the aqueous cleavage of the Zr-O bond of Zr(OH)2F-OZr(OH)3 (a cluster model of ZrO2) by HF, 3 further explicit waters, etchant at 1 mol/L, an alternative to the lowest path found, a path on which the metal first binds the new group; ωB97M-V/C-PCM//B3LYP-D4 (remark: this method missed its lab check; the metal has fewer neighbors than in many solids, so may react far more easily than its film; the metal may hold too few waters; ωB97M-V's barriers on metals are below measured ones; forms with a further bridge, which can be much lower, were left out); Gibbs energy barrier at 25 °C (largest rise from the reactants or any minimum reached first) 60.3 kJ/mol